Simulation summary

DFT (LDA) predicts that cubic ordered Na$_{0.25}$Li$_{0.75}$Br in Pm-3m, No. 221 has a formation energy of -1.80 eV per atom.
DFT-r2SCAN gives In2GaSb3 in Imm2 a formation energy of -0.23 eV per atom.
DFT-r2SCAN predicts that trigonal C$_2$Hf$_3$O in P-3m1, No. 164 has a formation energy of -1.68 eV per atom.
DFT-HSE06 gives cubic Y-Zr-Li compound YZrLi$_2$ in Fm-3m, No. 225 a formation energy of 0.37 eV per atom.
DFT-HSE06 gives tetragonal Sc-Pt-In compound ScPt$_6$In in P4/mmm, No. 123 a formation energy of -0.89 eV per atom.
DFT-PBEsol gives cubic CGa$_2$Gd$_6$O in Fm-3m, No. 225 a formation energy of -0.99 eV per atom.
DFT-PBEsol gives rhombohedral ordered SnS$_{0.6}$Se$_{0.4}$ in R-3m, No. 166 a formation energy of -0.46 eV per atom.
BEEF-vdW gives monoclinic Pt$_3$Se$_4$Te$_2$ in Cm, No. 8 a formation energy of -0.33 eV per atom.
DFT (LDA) predicts that orthorhombic Sc-Rh-Ag-Au compound ScRhAgAu in Pmmm, No. 47 (remark: doubtful: it includes the strain energy of another functional's geometry) has a formation energy of -0.61 eV per atom.
rSCAN gives tetragonal ordered AlP$_{0.75}$As$_{0.25}$ in P-4m2, No. 115 a formation energy of -0.74 eV per atom.
SCAN+rVV10 gives monoclinic indium gallium vanadium oxide (InGaV$_2$O$_8$) in C2/m, No. 12 a formation energy of -2.38 eV per atom.
DFT-HSE06 gives trigonal C$_4$MoSiTi$_2$ in P3m1, No. 156 a formation energy of -0.02 eV per atom.
DFT-HSE06 predicts that rhombohedral ordered Si$_{0.5}$Ge$_{0.3}$Sn$_{0.2}$ in R3m, No. 160 has a formation energy of 0.10 eV per atom.
LDA+SOC predicts that Hf4ZnSnN2 in P-6m2 (remark: doubtful: it includes the strain energy of another functional's geometry) has a formation energy of -1.25 eV per atom.
DFT (LDA) predicts that rhombohedral Cd$_3$HgS$_3$Se in R3m, No. 160 has a formation energy of -0.57 eV per atom.
optB88-vdW predicts that Mg2VO3 in Immm (remark: doubtful: it includes the strain energy of another functional's geometry) has a formation energy of -2.70 eV per atom.
DFT-PBEsol gives cubic Ir-Rh-Cd-Al compound IrRhCdAl in F-43m, No. 216 a formation energy of -0.38 eV per atom.
DFT (LDA) predicts that tetragonal tungsten trisulfide in P4/nmm, No. 129 (remark: doubtful: it includes the strain energy of another functional's geometry) has a formation energy of -0.12 eV per atom.
vdW-DF-cx predicts that TiNb2Ga in P4/mmm (remark: doubtful: it includes the strain energy of another functional's geometry) has a formation energy of -0.25 eV per atom.
PET-OMat-S (machine-learned potential) predicts that Pt6AgSb in Fm-3m has a formation energy of -0.12 eV per atom.
DFT-HSE06 gives Rb2PtP2 in Cmcm (remark: doubtful: it includes the strain energy of another functional's geometry) a formation energy of -0.62 eV per atom.
WC gives MgCdZn2Se4 in I-42m (remark: doubtful: it includes the strain energy of another functional's geometry) a formation energy of -0.77 eV per atom.
DFT-PBEsol gives cubic AgF$_6$KRbRh in F-43m, No. 216 a formation energy of -1.97 eV per atom.
PET-MAD-S 1.6 (machine-learned potential) gives CsAg2Bi in Pmmn a formation energy of -0.18 eV per atom.